Simulation summary

- AlHI(a) → AlH(a) + I(a) on the Al-terminated (110) face of Al₃Ti: harmonic transition-state theory on r²SCAN+rVV10//rev-vdW-DF2 (remark: the same calculation in rev-vdW-DF2 missed its lab check on barriers) log10 of the forward rate coefficient in s⁻¹ at 200 °C 11.2, log10 of the forward rate coefficient in s⁻¹ at 300 °C 11.5, log10 of the forward rate coefficient in s⁻¹ at 400 °C 11.7, log10 of the reverse rate constant in s⁻¹ at 300 °C, per site at unit coverages 12.4
- a-InGaZnO (In:Ga:Zn = 5:1:6), Zn atom (neighbours O at 1.95, 1.98 and 2.08 Å; H at 1.75 Å; nearest metal Zn at 2.80 Å; 1.75 Å from the defect) at interstitial H (charge -1; as H on metal; nearest metals Zn at 1.7 Å, Zn at 1.8 Å, Zn at 2.7 Å, Zn at 3.1 Å and Zn at 3.2 Å): HSE06 ΔSCF on r²SCAN geometries (remark: not checked against measurements; a learned potential made the glass; usually not the lowest form at this charge; without the cell's charged background, about 0.2 eV higher per unit of positive charge) Zn 2p chemical shift in binding energy, referenced to the average of all Zn sites in the defect-free film 0.03 eV
- clean amorphous InGaZnO₄, Cl atom (bonded to Al, and to Zn of the surface) of intact adsorbed AlMe2Cl, coverage 0.86 per nm²: HSE06 ΔSCF on r²SCAN+rVV10 geometries (remark: its lab check passed, but had no case like this; one small patch, and a learned potential made the glass; at best metastable, as a reacted form is lower) Cl 2p3/2 core ionization energy (relative to the vacuum level of the surface with no adsorbate, calibrated using one experimental peak) 205.23 eV
- Rh adatom on the Al/Rh-terminated (110) surface of CsCl-type RhAl, ideal cut: RPBE + transition-state theory with r²SCAN vibrations (remark: the same calculation in r2SCAN missed its lab check on pure metals' adatoms; uses lower magnetic states in which it wasn't relaxed) log10 D of the defect itself, not weighted by its concentration, in cm²/s at 300 °C across [001] -9.3, lg(δD) for surface mass transport, δD in cm³/s, T = 100 °C, across [001], stoichiometric crystal -43.6, lg(δD) for surface mass transport, δD in cm³/s, T = 300 °C, across [001], stoichiometric crystal -31.6, lg(δD) for surface mass transport, δD in cm³/s, T = 400 °C, across [001], stoichiometric crystal -28.3
- Ru [P6₃/mmc, hexagonal], substitutional platinum dopant: PBEsol + defect scattering theory direction-averaged residual resistivity per atomic percent in the dilute limit 1.20 μΩ cm per at.%
- Pca2₁ ZrO₂ with 6.25% Er on cation sites, compensated by vacancies on 1.56% of O sites, (111) film at -2% biaxial strain, one quasi-random Zr30Er2O63 cell, single domain, axis 1 the long one and 3 along the polarization as counted from fluorite: r²SCAN+rVV10 (remark: not checked against measurements) stiffness tensor element c44 83 GPa, stiffness tensor element c55 84 GPa, stiffness tensor element c66 119 GPa
- Cu2O(100) with 5.6 bridging OH per nm² (a model of copper's native oxide), H2 adsorbed on a full inhibitor layer of ethanol (bound by EtOH + OH* → C2H5O* + H2O; 5.6 per nm²), 1.43 nm² cell, gas at 10 Pa: transition-state theory on optB88-vdW//r²SCAN+rVV10 (remark: r2SCAN+rVV10 missed its lab check on layers' densities and losses) log10 of the equilibrium fractional coverage by the intact molecule at 250 °C, ignoring reactions -6.6
- Pca2₁ HfO₂ with 3.12% Sr on cation sites, compensated by vacancies on 1.56% of O sites, (111) film at -3% biaxial strain, one quasi-random Hf31SrO63 cell, single domain, axis 1 the long one and 3 along the polarization as counted from fluorite: DFT (r2SCAN) (remark: not checked against measurements) effective piezoelectric coefficient d33,f of a clamped film along the film normal -4.69 pm/V
- Σ9 (221)[1-10] symmetric tilt grain boundary in rock-salt TiN: DFT (r2SCAN) (remark: not checked against measurements) work of separation into two free surfaces 3.08 J m⁻²
- aqueous wet-etch step in which HF breaks the Ge-H bond of Ge(GeH₃)₃-H (a cluster model for germanium), 3 further explicit waters, etchant at 1 mol/L, direct path with no adduct: B3LYP-D4/C-PCM (remark: this method missed its lab check; ωB97M-V's barriers for Ge and SiGe are far above those from measured etch rates) Gibbs free energy increase at 25 °C between the two points that define the ωB97M-V barrier 146.6 kJ mol⁻¹
- Mo in place of one Zr atom 1.1 Å below the Si-terminated ZrSi2(021) surface, axes c < a < b: BEEF-vdW on rescaled rev-vdW-DF2 geometries (remark: the same calculation in rev-vdW-DF2 missed its lab check on pure metals) substitutional formation energy E_form (Mo supplied by solid molybdenum, Zr removed to solid zirconium) 1.19 eV, segregation energy relative to the equivalent site 4.6 Å below the surface (negative if this site is favored) -0.56 eV
- Ta [Im3̄m, cubic], in shear on (112) along [-1-11], other stresses relaxed: DFT (r2SCAN) stiffness of the softest long-wavelength acoustic mode at a shear strain of 10.5% 28.9 GPa, stiffness of the softest long-wavelength acoustic mode at a shear strain of 14% 15.1 GPa
- gas-phase dissociative electron attachment e⁻ + Hmmp → (CH3)2COH + CH2OMe⁻ (rearranged), parent molecule: 1-methoxy-2-methyl-2-propanol: CCSD(T)//ωB97X-D3(BJ) (remark: not checked against measurements) thermochemical reaction threshold ΔE(0 K) 1.79 eV
- InAs [P63mc], slip by 1/3[-12-10] on (10-10), between atomic planes 2.49 Å apart: DFT (r2SCAN) Burgers vector magnitude of the slip 4.311 angstrom
- InN [P6₃mc, hexagonal], Te substituting for N at the I2 intrinsic stacking fault on (0001), charge +1: HSE06 on r²SCAN geometries (remark: not checked against measurements) dopant segregation energy at the site closest to the fault plane, taken from the side of the polar fault with the lower dopant energy, negative values meaning segregation is favored -0.109 eV
- hydroxylated monoclinic ZrO₂(1̄11) with 4.5 bridging OH nm⁻², reaction RuCpEt(CO)2 → Ru(C5H5)Et(CO)* + CO (RuCpEt(CO)2 = dicarbonyl(cyclopentadienyl)(ethyl)ruthenium), 1.33 nm² cell: r²SCAN+rVV10 d_TS(Ru–O) of the bond formed in the reaction 2.66 angstrom, d_TS(Ru–C) of the bond cleaved in the reaction 2.39 angstrom, lower limit on the imaginary-mode wavenumber at the TS 140 cm-1